Calculated properties

At the PET-MAD-S 1.6 (machine-learned potential) level, Ge4SeTe3 in Cmmm shows an E_f of -0.03 eV per atom. At the GGA-PBEsol level, orthorhombic O₇Sb₂Sr₂ in Imma, #74 shows an E_f of -2.19 eV per atom. According to vdW-DF2, rhombohedral Br₆NiSr in R3̄m, #166 has an E_f of -1.19 eV per atom. At the RPA@r2SCAN level, monoclinic In₂N₄ScY in C2/m, #12 shows an E_f of -0.93 eV per atom. According to r²SCAN, orthorhombic Al₂NiTi in Cmcm, #63 has an E_f of -0.55 eV per atom. According to HSE, monoclinic Al₂CoNi in Cm, #8 (remark: doubtful: it includes the strain energy of another functional's geometry) has an E_f of -0.41 eV per atom. According to mBEEF, cubic AuMoNbTa in F4̄3m, #216 has an E_f of -0.01 eV per atom. According to BEEF-vdW, monoclinic LuNbS₄ in C2/c, #15 (remark: doubtful: it includes the strain energy of another functional's geometry) has an E_f of -1.31 eV per atom.